Computed values

1. Sr2SiS4 in Ama2, neutral S vacancy (3-fold site), 28-atom cell, from the pure elements: DFT-LDA (remark: doubtful: it includes the strain energy of another functional's geometry) defect formation energy 3.24 eV
2. B6As5Sb in Pm, monoclinic, neutral vacant As site (Va_{As}) (site 4 of 5), relative to the pure elements, supercell of 48 atoms: r2SCAN meta-GGA defect formation energy 5.79 eV